Calculated properties

an individual bismuth adatom on the surface of monolayer 1T-PtSe2 was studied in r²SCAN+rVV10, where its minimum adatom–Se distance in the ground-state adsorption geometry equals 3.08 Å, its Δz from the clean surface's topmost atom, at the most stable binding site equals 2.29 Å, its Bader charge in the most favourable adsorption site equals 0.35 e and its abs(m_s) of the adatom from Hirshfeld partitioning, lowest-energy adsorption site equals 1.78 Bohr magnetons.